DFT results

Crystal  Case  Method  Remark  Result
isolated slab with 4 metal-atom layers built from bulk ferroelectric Pca21 ZrO2 in the (010) orientation  polar c axis, 2 O replaced with F (2 F per O) on each face of a 27 Å² surface cell  HSE06 on r2SCAN+rVV10 geometries  not checked against measurements; it may have no barrier to the lower form; only metastable; the k-mesh can miss a band edge  electron affinity E_ea of the termination with the higher vacuum energy, using the bulk conduction band edge 5.16 eV; EA (bulk band edge, lower-vacuum-level surface) 3.25 eV
one adsorbed Al atom at an A-type step (square, {100}-like step face) on Al(111)  -  PBEsol  -  total-energy difference, adatom at the base of the step minus adatom on the terrace -0.760 eV
In-Ga-Zn oxide (amorphous, 10:1:1 metal atomic ratio)  O atom (bonded to 4 In; 3.11 Å from the defect) at an O vacancy holding one H (charge +1; as H on metal; the missing O was bonded to 4 In; nearest metals In at 2.0 Å, In at 2.3 Å, In at 2.6 Å, In at 2.7 Å and Ga at 3.4 Å)  HSE06 on r2SCAN geometries  such values missed their lab check; a learned potential made the glass  ¹⁷O quadrupolar coupling constant C_Q 3.62 MHz
first transition state (TS1) of aqueous Si–N bond cleavage by H2O, assisted by H2SO4, in the Si(NH2)2F-NHSiH3 cluster model of silicon nitride  3 further explicit waters, etchant at 1 mol/L, its parts already together, associative path; at this point: Si-O forms  ωB97M-V/SMD//B3LYP-D4  -  Wiberg bond index of the Si–N bond to the leaving group 0.84; IAO partial charge of the central Si 1.88 e; IAO charge on the leaving N -1.20 e; Wiberg index of the developing Si···O bond 0.08
conversion of TiI2* and H* to TiI* and HI* on the Si-terminated (210) facet of TiSi (unit cell with b < c < a)  -  harmonic transition-state theory on r2SCAN+rVV10//rev-vdW-DF2  the same calculation in rev-vdW-DF2 missed its lab check on barriers; no saddle, and the path may rise further  log10(k_f/s⁻¹) at 200 °C, per site at unit coverages -9.3; log10(k_f/s⁻¹) at 300 °C, per site at unit coverages -5.3; log10(k_f/s⁻¹) at 400 °C, per site at unit coverages -2.4; 300 °C reverse rate constant per site at unit coverages, log10(k/s⁻¹) 11.9
the gas-phase reaction Ru(dmbd)(CO)2 + cyclo[NHSiH2NHSiH2] → RuH(cyclo[NSiH2NHSiH2])(dmbd)(CO)2  second reactant: a molecular model of a silazane ring of two Si; surface modeled: silicon nitride; dmbd: 2,3-dimethylbutadiene  PBE0-D3(BJ)//ωB97X-D3(BJ)  not checked against measurements; the pair has a much lower bound form, so the molecule may stay on the site instead; a structure keeps a stray imaginary mode  ΔH_rxn at 298 K 8.9 kJ/mol
fluorinated (111) facet of bixbyite-phase In2O3 with 3.4 bridge-bonded F per nm²  etch step *InF2 + *O + HF(g) + HF(g) → *InF2-F + *O-H + HF(g) (HF splitting its H-F bond over InF2 and O, with a second HF as the proton's relay), 1.78 nm² slab model  rev-vdW-DF2//r2SCAN+rVV10  not checked against measurements; no saddle was found; the barrier from the intact adsorbed state is unknown  overall reaction barrier, taken as the greatest climb from any state to a later one on the energy profile including desorption 0.66 eV
gas-phase reaction cyclo[C(C(CH2)(CH3))CHCHC(CH3)CHCH] → cyclo[C(C(CH2)(CH3))CHCHC(CH2)CHCH] + H  -  ωB97M(2)//PBE0-D3(BJ)  not checked against measurements  enthalpy of reaction at 298 K 376.2 kJ/mol
dissociative attachment of a free electron to FeI2(CO) (gas phase, products FeI(CO)⁻ and I)  -  PBE0-D3(BJ)//ωB97X-D3(BJ)  not checked against measurements  thermochemical threshold E_th(0 K) 0.81 eV
pristine Mo(110)  reaction MoO2(acac)2 → C10H13MoO6* + H* (by C-H scission; MoO2(acac)2 = bis(acetylacetonato)dioxomolybdenum) at a full inhibitor layer of bis(dimethylamino)dimethylsilane (bound by SiMe2(NMe2)2 → SiC6H17N2* + ½ H2; 2.0 per nm²), slab cell with a surface area of 1.54 nm²  rev-vdW-DF2//r2SCAN+rVV10  not checked against measurements; the inhibitors move aside, over an unknown barrier  transition-state energy referenced to the reactants at infinite separation -0.02 eV; ΔE_TS, inhibited minus uninhibited surface, each at its best site 5.81 eV
otherwise H-covered 4H-SiC(000-1) with bilayer steps  reaction Si2H6(g) → SiH3* + SiH3* (dissociative adsorption; SiH3 goes to the C atom and SiH3 to the Si atom) at an atom of a step's edge and a top atom bonded to it (bare Si and bare C), 2.62 nm² cell  RPBE//r2SCAN+rVV10  not checked against measurements; other bonds change too; the product isn't quite the equation's  reaction energy relative to the separated reactants -0.41 eV
clean NiAl(110)  surface Ni atom (bonded to 6 Al and 4 Ni, and to 2 C of the adsorbate; level with the adsorbate-free surface's top heavy atom) beside intact adsorbed hexafluoroacetylacetone (enol), areal coverage of 1.08 per square nanometer  r2SCAN ΔSCF on r2SCAN+rVV10 geometries  its lab check passed, but had no case like this  Ni 2p3/2 XPS peak position on a Fermi-referenced binding-energy scale calibrated with one measured line 853.26 eV; Ni 2p3/2 core-level shift with respect to the substrate line 0.39 eV; initial-state component of the Ni 2p3/2 binding energy shift with respect to the substrate line 0.27 eV; Ni 2p3/2 XPS shift due to final-state effects, measured from the substrate's own peak 0.12 eV
otherwise hydrogen-terminated Si(001) 2x1 surface with rebonded SB-type steps  reaction SiH4(g) → SiH3* + H* (dissociative adsorption) at two neighbouring rebonded atoms at a step's foot (bare Si and bare Si), lateral cell area of 4.73 nm²  r2SCAN+rVV10  -  product-state bond length of the newly formed Si–Si bond 2.34 Å; interatomic distance of the newly created H-Si bond in the reaction product 1.49 Å
OH-terminated α-cristobalite SiO2(101), 4.9 single SiOH/nm²  reaction O-Sn(NMe2)3* + H → O-Sn(NMe2)2* + HNMe2 (ligand's removal by a hydrogen atom; following O-H* + Sn(NMe2)4 → O-Sn(NMe2)3* + HNMe2; the grafted Sn is bonded to one O of the surface), lateral cell area of 1.63 nm²  transition-state theory on r2SCAN+rVV10  not checked against measurements; a barrierless path may exist; a lower path may exist; the surface has already gained unpaired spins  log10(k/s⁻¹) from the adsorbed state at 100 °C 1.5; log10(k/s⁻¹) from the adsorbed state at 200 °C 3.9; log10(k/s⁻¹) from the adsorbed state at 300 °C 5.6; log10(k/s⁻¹) from the adsorbed state at 400 °C 6.7
amorphous Si2N2O (1.7 NH2/nm², 3.4 OH/nm², 3.4 NH/nm²)  reaction O-H* + BCl3 → O-BCl2* + HCl, 1.18 nm² surface unit cell, gas-phase pressure of 10 Pa  transition-state theory on HSE06-D3(BJ)//r2SCAN+rVV10  r2SCAN+rVV10 missed its lab check on sticking probabilities; a lower path may exist; a proton moves first, over the path's highest saddle; includes a surface proton's move; its edge-sharing tetrahedra may be unusually reactive; one patch of a glass that a learned potential made; the adsorbed by-product has given its proton to another atom; the slab has a lower form  log10 of the net turnover frequency in s⁻¹ at 150 °C, neglecting competing reactions 4.4; log10 of the net turnover frequency in s⁻¹ at 250 °C, neglecting competing reactions 4.3; log10 of the net turnover frequency in s⁻¹ at 350 °C, neglecting competing reactions 4.3; log10 of the net turnover frequency in s⁻¹ at 450 °C, neglecting competing reactions 4.2
underdense amorphous InGaZnO4 of density 5.24 g/cm³  Zn atom (bonded to 4 O at 1.90 to 2.23 Å), quenched, defect-free, sample ID 4  HSE06 on r2SCAN geometries  such values missed their lab check; a learned potential made the glass  nuclear quadrupole coupling constant C_Q of ⁶⁷Zn 35.0 MHz